Calculated properties

Pr₇C₃Br₁₀ [P1̄] / r2SCAN+rVV10 / average volume of praseodymium atoms by Bader partitioning 21.5 Å3 / average volume of carbon atoms by Bader partitioning 15.6 Å3 / average volume of bromine atoms by Bader partitioning 38.2 Å3